DFT results

According to DFT (r2SCAN), the bcc-Mo(110)/7-monolayer bcc-Ta(110)/bcc-Mo(110) stack (stacking listed from the bottom, up to 3.1% strain, close-packed rows aligned) (remark: an idealized interface) has a plane-to-plane distance from the lowest tantalum layer to the molybdenum layer directly beneath it of 2.27 Å and a shortest Mo–Ta bond length between the bottom Mo and the Ta film of 2.77 Å.
At the DFT (r2SCAN) level, fcc-Ir(111)/hcp-Ti(0001)/fcc-Ir(111) with a 7-atomic-layer Ti film (bottom/middle/top, surface cell ratio 16:13:16, ε$_{max}$ = 1.8%, in-plane rotation of close-packed rows between adjacent crystals 14° (lower interface), 14° (upper interface), twin-related leads) (remark: an idealized interface) shows an interlayer distance between Ti and the upper Ir of 2.17 Å and a shortest interatomic distance between the Ti layer and the Ir above it of 2.38 Å.
At the DFT (r2SCAN) level, the bcc Mo(110) / 4 atomic planes of fcc Rh(111) / bcc Mo(110) junction (films in order from the bottom, supercell of 5/6/5 surface cells, strained ≤ 2.8% to match, close-packed rows of each film at 19° then 19° to those of the film below) (remark: an idealized interface) shows an interlayer distance between Rh and the upper Mo of 2.26 Å and a shortest interatomic distance between the Rh layer and the Mo above it of 2.44 Å.
According to DFT (r2SCAN), the bcc W(110) / 1 atomic plane of bcc Mo(110) / bcc W(110) junction (listed from the bottom up, strained by up to 0.4%, close-packed rows parallel) (remark: an idealized interface) has an interlayer distance between Mo and the upper W of 2.23 Å and a shortest interatomic distance between the Mo layer and the W above it of 2.74 Å.
At the DFT (r2SCAN) level, the Mo-terminated A15 Mo3Al(001) / 7 atomic planes of N-terminated rock-salt TiN(111) / Mo-terminated A15 Mo3Al(001) junction (bottom-to-top order, commensurate at 3:10:3 surface unit cells, ≤3.1% strain, close-packed directions aligned) (remark: an idealized interface; a lower structure may exist) shows a d$_{interlayer}$ (TiN/top Mo$_3$Al) of 1.30 Å, a shortest N-Al distance across the top TiN/Mo$_3$Al interface of 1.89 Å, a shortest N-Mo distance across the top TiN/Mo$_3$Al interface of 2.00 Å, a shortest Ti-Al distance across the top TiN/Mo$_3$Al interface of 2.76 Å and a shortest Ti-Mo distance across the top TiN/Mo$_3$Al interface of 2.81 Å.
At the DFT (r2SCAN) level, the B20 CoSi(001) / 7 atomic planes of N-terminated rock-salt TaN(111) / B20 CoSi(001) junction (listed from the bottom up, matched at 5:12:5 surface cells, strained by up to 2.7%, each crystal's close-packed rows turned from the last one's by 7° then 7°) (remark: an idealized interface; a layer is distorted or partly rebuilt; a lower structure may exist) shows a d$_{interlayer}$ (TaN/top CoSi) of 2.59 Å, a shortest N-Si distance across the top TaN/CoSi interface of 1.82 Å, a shortest N-Co distance across the top TaN/CoSi interface of 2.13 Å, a shortest Ta-Si distance across the top TaN/CoSi interface of 2.56 Å and a shortest Ta-Co distance across the top TaN/CoSi interface of 2.49 Å.
At the DFT (r2SCAN) level, the (111) fcc Ir / (110) C11b WSi$_2$ heterojunction (bottom layer first, 3 lower to 1 upper surface cells, strain at most 2.3%, close-packed rows parallel) (remark: an idealized interface) shows an Ir–WSi$_2$ interlayer spacing (Ir bottom, WSi$_2$ top) of 2.18 Å, a nearest-neighbour Ir–Si distance from the lower Ir to the upper WSi$_2$ of 2.35 Å and a nearest-neighbour Ir–W distance from the lower Ir to the upper WSi$_2$ of 2.71 Å.
At the DFT (r2SCAN) level, the bcc Mo(110) / Rh2Si-terminated MnP-type RhSi(101) junction (stack given from the bottom upwards, 8:2 matched surface cells, coherency strain up to 2.7%, azimuthal misorientation 4° between successive crystals' close-packed rows) (remark: an idealized interface) shows a Mo–RhSi interlayer spacing (Mo bottom, RhSi top) of 2.31 Å, a nearest-neighbour Mo–Si distance from the lower Mo to the upper RhSi of 2.71 Å and a nearest-neighbour Mo–Rh distance from the lower Mo to the upper RhSi of 2.50 Å.
According to DFT (r2SCAN), the bcc-Mo(110)/B1-TiN(001)/bcc-Mo(110) trilayer with 6 atomic layers of TiN (films in order from the bottom, supercell of 7/5/7 surface cells, strained ≤ 2.6% to match, close-packed rows of each film at 9° then 9° to those of the film below) (remark: an idealized interface) has an interlayer gap between the lower Mo and the TiN of 2.13 Å, a shortest Mo-N contact at the bottom TiN-on-Mo interface of 2.12 Å and a shortest Mo-Ti contact at the bottom TiN-on-Mo interface of 2.55 Å.
According to DFT (r2SCAN), the L12 Al3Sc(111) / 3 atomic planes of N-terminated rock-salt TiN(111) / L12 Al3Sc(111) junction (stack read upward, surface meshes matched 1:4:1 by count, imposed strain up to 2.3%, close-packed rows and the two electrodes each aligned) (remark: an idealized interface) has an out-of-plane separation Δz between the adjoining surfaces of TiN and the lower Al$_3$Sc of 1.15 Å, a closest Al-N approach between the lower Al$_3$Sc and the TiN of 1.99 Å, a closest Al-Ti approach between the lower Al$_3$Sc and the TiN of 2.92 Å, a closest Sc-N approach between the lower Al$_3$Sc and the TiN of 2.18 Å and a closest Sc-Ti approach between the lower Al$_3$Sc and the TiN of 3.04 Å.
According to DFT (r2SCAN), the (111) fcc Cu / (010) C2/m Al$_8$Mo$_3$ heterojunction (stack given from the bottom upwards, 16:1 matched surface cells, coherency strain up to 2.9%, azimuthal misorientation 1° between successive crystals' close-packed rows) (remark: an idealized interface) has a Cu–Al$_8$Mo$_3$ interlayer spacing (Cu bottom, Al$_8$Mo$_3$ top) of 2.15 Å, a nearest-neighbour Cu–Al distance from the lower Cu to the upper Al$_8$Mo$_3$ of 2.37 Å and a nearest-neighbour Cu–Mo distance from the lower Cu to the upper Al$_8$Mo$_3$ of 2.54 Å.
According to DFT (r2SCAN), the hcp Ru(0001) / L12 Al3Lu(111) junction (listed from the bottom up, matched at 13:3 surface cells, strained by up to 2.3%, each crystal's close-packed rows turned from the last one's by 16°) (remark: an idealized interface) has a Ru–Al$_3$Lu interlayer spacing (Ru bottom, Al$_3$Lu top) of 2.22 Å, a nearest-neighbour Ru–Al distance from the lower Ru to the upper Al$_3$Lu of 2.43 Å and a nearest-neighbour Ru–Lu distance from the lower Ru to the upper Al$_3$Lu of 2.56 Å.
At the DFT (r2SCAN) level, the Mo-terminated A15 Mo3Si(001) / 7 atomic planes of N-terminated rock-salt TiN(111) / Mo-terminated A15 Mo3Si(001) junction (bottom-to-top order, commensurate at 3:10:3 surface unit cells, ≤3.9% strain, close-packed directions aligned) (remark: an idealized interface; a lower structure may exist) shows a d$_{interlayer}$ (TiN/top Mo$_3$Si) of 1.26 Å, a shortest N-Si distance across the top TiN/Mo$_3$Si interface of 1.79 Å, a shortest N-Mo distance across the top TiN/Mo$_3$Si interface of 1.94 Å, a shortest Ti-Si distance across the top TiN/Mo$_3$Si interface of 2.74 Å and a shortest Ti-Mo distance across the top TiN/Mo$_3$Si interface of 2.78 Å.
At the DFT (r2SCAN) level, the hcp Ru(0001) / 7 atomic planes of bcc Mo(110) / hcp Ru(0001) junction (films in order from the bottom, supercell of 15/14/15 surface cells, strained ≤ 1.8% to match, close-packed rows of each film at 11° then 11° to those of the film below) (remark: an idealized interface) shows an interlayer distance between Mo and the upper Ru of 2.28 Å and a shortest interatomic distance between the Mo layer and the Ru above it of 2.45 Å.
At the DFT (r2SCAN) level, the CsCl-type RuAl(110) / CsCl-type RhAl(110) junction (stacking listed from the bottom, up to 0.1% strain, close-packed rows aligned) (remark: an idealized interface) shows an interlayer spacing (between the lower RuAl and the upper RhAl) of 2.11 Å, a shortest Al-Al distance (between the lower RuAl and the upper RhAl) of 2.97 Å, a minimum distance between Al in the bottom RuAl layer and Rh in the top RhAl layer of 2.65 Å, a minimum distance between Ru in the bottom RuAl layer and Al in the top RhAl layer of 2.52 Å and a minimum distance between Ru in the bottom RuAl layer and Rh in the top RhAl layer of 2.99 Å.
According to DFT (r2SCAN), the Mo(110)/HfSi$_2$(001) (bcc/C49) heterostructure (stack given from the bottom upwards, 12:3 matched surface cells, coherency strain up to 2.9%, azimuthal misorientation 17° between successive crystals' close-packed rows) (remark: an idealized interface) has a Mo–HfSi$_2$ interlayer spacing (Mo bottom, HfSi$_2$ top) of 2.18 Å, a nearest-neighbour Mo–Si distance from the lower Mo to the upper HfSi$_2$ of 2.47 Å and a nearest-neighbour Mo–Hf distance from the lower Mo to the upper HfSi$_2$ of 2.75 Å.
At the DFT (r2SCAN) level, the N-terminated rock-salt TaN(111) / C54 TiSi2(001) junction (layers listed bottom to top, 7:3 surface-cell match, strain up to 0.3%, close-packed rows of each crystal rotated 18° from those of the previous one, a < b < c setting) (remark: an idealized interface) shows an interlayer spacing (between the lower TaN and the upper TiSi2) of 1.48 Å, a minimum distance between N in the bottom TaN layer and Si in the top TiSi$_2$ layer of 1.75 Å, a minimum distance between N in the bottom TaN layer and Ti in the top TiSi$_2$ layer of 2.01 Å, a minimum distance between Ta in the bottom TaN layer and Si in the top TiSi$_2$ layer of 2.99 Å and a minimum distance between Ta in the bottom TaN layer and Ti in the top TiSi$_2$ layer of 2.86 Å.
According to DFT (r2SCAN), the bcc-W(110)/2-monolayer bcc-Ta(110)/bcc-W(110) stack (stacking listed from the bottom, up to 2.7% strain, close-packed rows aligned) (remark: an idealized interface) has a plane-to-plane distance from the lowest tantalum layer to the tungsten layer directly beneath it of 2.28 Å and a shortest W–Ta bond length between the bottom W and the Ta film of 2.79 Å.
According to DFT (r2SCAN), the hcp Ru(0001) / 12 atomic planes of O-terminated rutile RuO2(100) / hcp Ru(0001) junction (listed from the bottom up, matched at 12:5:12 surface cells, strained by up to 3%, close-packed rows parallel) (remark: an idealized interface; a layer is distorted or partly rebuilt; a lower structure may exist) has an interlayer gap between the lower Ru and the RuO$_2$ of 1.57 Å, a shortest Ru-O contact at the bottom RuO$_2$-on-Ru interface of 1.99 Å and a shortest Ru-Ru distance (between the lower Ru and the RuO2) of 2.51 Å.
According to DFT (r2SCAN), the fcc Cu(111)/Ta-terminated NaCl-type TaN(111) (3 atomic layers)/fcc Cu(111) stack (bottom/middle/top, surface cell ratio 13:9:13, ε$_{max}$ = 1.5%, in-plane rotation of close-packed rows between adjacent crystals 14° (lower interface), 14° (upper interface), twin-related leads) (remark: an idealized interface) has an interlayer gap between the lower Cu and the TaN of 2.20 Å, a shortest Cu-N contact at the bottom TaN-on-Cu interface of 3.45 Å and a shortest Cu-Ta contact at the bottom TaN-on-Cu interface of 2.47 Å.
According to DFT (r2SCAN), the Al-terminated θ-CuAl2(110) / 7 atomic planes of N-terminated rock-salt TaN(111) / Al-terminated θ-CuAl2(110) junction (films in order from the bottom, supercell of 3/7/3 surface cells, strained ≤ 2.1% to match, close-packed rows of each film at 17° then 17° to those of the film below) (remark: an idealized interface) has an out-of-plane separation Δz between the adjoining surfaces of TaN and the lower CuAl$_2$ of 1.61 Å, a closest Al-N approach between the lower CuAl$_2$ and the TaN of 1.91 Å, a closest Al-Ta approach between the lower CuAl$_2$ and the TaN of 2.96 Å, a closest Cu-N approach between the lower CuAl$_2$ and the TaN of 2.11 Å and a closest Cu-Ta approach between the lower CuAl$_2$ and the TaN of 3.18 Å.
At the DFT (r2SCAN) level, the hcp Ru(0001) / 7 atomic planes of N-terminated WC-type TaN(0001) / hcp Ru(0001) junction (films in order from the bottom, supercell of 16/13/16 surface cells, strained ≤ 1.4% to match, close-packed rows of each film at 14° then 14° to those of the film below) (remark: an idealized interface) shows an interlayer gap between the lower Ru and the TaN of 1.80 Å, a shortest Ru-N contact at the bottom TaN-on-Ru interface of 1.99 Å and a shortest Ru-Ta contact at the bottom TaN-on-Ru interface of 3.00 Å.
According to DFT (r2SCAN), the hcp Ru(0001) / 3 atomic planes of Ta-terminated rock-salt TaN(111) / CsCl-type NiAl(110) junction (listed from the bottom up, matched at 21:16:11 surface cells, strained by up to 2.9%, each crystal's close-packed rows turned from the last one's by 11° then 11°) (remark: an idealized interface) has a d$_{interlayer}$ (TaN/top NiAl) of 2.26 Å, a shortest N-Al distance across the top TaN/NiAl interface of 3.59 Å, a shortest N-Ni distance across the top TaN/NiAl interface of 3.48 Å, a shortest Ta-Al distance across the top TaN/NiAl interface of 2.60 Å and a shortest Ta-Ni distance across the top TaN/NiAl interface of 2.46 Å.
At the DFT (r2SCAN) level, the (111) fcc Cu / (112) I4/mmm Pt$_2$Si heterojunction (stack given from the bottom upwards, 16:4 matched surface cells, coherency strain up to 2.4%, azimuthal misorientation 10° between successive crystals' close-packed rows) (remark: an idealized interface) shows a Cu–Pt$_2$Si interlayer spacing (Cu bottom, Pt$_2$Si top) of 2.20 Å, a nearest-neighbour Cu–Si distance from the lower Cu to the upper Pt$_2$Si of 2.38 Å and a nearest-neighbour Cu–Pt distance from the lower Cu to the upper Pt$_2$Si of 2.46 Å.
At the DFT (r2SCAN) level, the MnP-type NiSi(010) / rock-salt TiN(001) junction (stack given from the bottom upwards, 5:16 matched surface cells, coherency strain up to 2.4%, azimuthal misorientation 3° between successive crystals' close-packed rows) (remark: an idealized interface; a lower structure may exist) shows an interlayer spacing (between the lower NiSi and the upper TiN) of 2.28 Å, a minimum distance between Si in the bottom NiSi layer and N in the top TiN layer of 1.86 Å, a minimum distance between Si in the bottom NiSi layer and Ti in the top TiN layer of 2.61 Å, a minimum distance between Ni in the bottom NiSi layer and N in the top TiN layer of 1.89 Å and a minimum distance between Ni in the bottom NiSi layer and Ti in the top TiN layer of 2.59 Å.
At the DFT (r2SCAN) level, the fcc Cu(111) / L12 Al3Lu(111) junction (stack given from the bottom upwards, 16:3 matched surface cells, coherency strain up to 0.4%, azimuthal misorientation 30° between successive crystals' close-packed rows) (remark: an idealized interface) shows a Cu–Al$_3$Lu interlayer spacing (Cu bottom, Al$_3$Lu top) of 2.19 Å, a nearest-neighbour Cu–Al distance from the lower Cu to the upper Al$_3$Lu of 2.38 Å and a nearest-neighbour Cu–Lu distance from the lower Cu to the upper Al$_3$Lu of 2.76 Å.
According to DFT (r2SCAN), the CsCl-type IrAl(110) / Si-terminated fluorite NiSi2(111) junction (listed from the bottom up, strained by up to 1.6%, each crystal's close-packed rows turned from the last one's by 9°) (remark: an idealized interface) has an interlayer spacing (between the lower IrAl and the upper NiSi2) of 2.11 Å, a minimum distance between Al in the bottom IrAl layer and Si in the top NiSi$_2$ layer of 2.41 Å, a minimum distance between Al in the bottom IrAl layer and Ni in the top NiSi$_2$ layer of 2.80 Å, a minimum distance between Ir in the bottom IrAl layer and Si in the top NiSi$_2$ layer of 2.32 Å and a minimum distance between Ir in the bottom IrAl layer and Ni in the top NiSi$_2$ layer of 2.80 Å.
At the DFT (r2SCAN) level, the bcc W(110) / Rh2Si-terminated MnP-type RhSi(101) junction (stack given from the bottom upwards, 11:3 matched surface cells, coherency strain up to 2.2%, azimuthal misorientation 4° between successive crystals' close-packed rows) (remark: an idealized interface) shows a W–RhSi interlayer spacing (W bottom, RhSi top) of 2.24 Å, a nearest-neighbour W–Si distance from the lower W to the upper RhSi of 2.58 Å and a nearest-neighbour W–Rh distance from the lower W to the upper RhSi of 2.53 Å.
At the DFT (r2SCAN) level, the fcc Rh(111) / D022 Al3Ti(112) junction (listed from the bottom up, matched at 13:3 surface cells, strained by up to 2.2%, each crystal's close-packed rows turned from the last one's by 21°) (remark: an idealized interface) shows a Rh–Al$_3$Ti interlayer spacing (Rh bottom, Al$_3$Ti top) of 2.11 Å, a nearest-neighbour Rh–Al distance from the lower Rh to the upper Al$_3$Ti of 2.36 Å and a nearest-neighbour Rh–Ti distance from the lower Rh to the upper Al$_3$Ti of 2.28 Å.
According to DFT (r2SCAN), the L12 Al3Sc(111) / 7 atomic planes of Ta-terminated rock-salt TaN(111) / L12 Al3Sc(111) junction (bottom/middle/top, surface cell ratio 4:13:4, ε$_{max}$ = 2.1%, in-plane rotation of close-packed rows between adjacent crystals 14° (lower interface), 14° (upper interface), twin-related leads) (remark: an idealized interface) has a d$_{interlayer}$ (TaN/top Al$_3$Sc) of 2.41 Å, a shortest N-Al distance across the top TaN/Al$_3$Sc interface of 3.53 Å, a shortest N-Sc distance across the top TaN/Al$_3$Sc interface of 3.78 Å, a shortest Ta-Al distance across the top TaN/Al$_3$Sc interface of 2.66 Å and a shortest Ta-Sc distance across the top TaN/Al$_3$Sc interface of 2.86 Å.
At the DFT (r2SCAN) level, the C54 TiSi2(001) / CsCl-type RhAl(110) junction (layers listed bottom to top, 5:8 surface-cell match, strain up to 1%, close-packed rows of each crystal rotated 23° from those of the previous one, a < b < c setting) (remark: an idealized interface) shows an interlayer spacing (between the lower TiSi2 and the upper RhAl) of 2.27 Å, a minimum distance between Si in the bottom TiSi$_2$ layer and Al in the top RhAl layer of 2.68 Å, a minimum distance between Si in the bottom TiSi$_2$ layer and Rh in the top RhAl layer of 2.39 Å, a minimum distance between Ti in the bottom TiSi$_2$ layer and Al in the top RhAl layer of 2.58 Å and a minimum distance between Ti in the bottom TiSi$_2$ layer and Rh in the top RhAl layer of 3.09 Å.
At the DFT (r2SCAN) level, the fcc Cu(111) / 4 atomic planes of W2N (fcc metal with ordered N in half of its octahedral holes)(001) / fcc Cu(111) junction (bottom/middle/top, surface cell ratio 10:3:10, ε$_{max}$ = 1.4%, in-plane rotation of close-packed rows between adjacent crystals 14° (lower interface), 14° (upper interface), twin-related leads) (remark: an idealized interface) shows an interlayer gap between the lower Cu and the W$_2$N of 2.32 Å, a shortest Cu-N contact at the bottom W$_2$N-on-Cu interface of 2.59 Å and a shortest Cu-W contact at the bottom W$_2$N-on-Cu interface of 2.62 Å.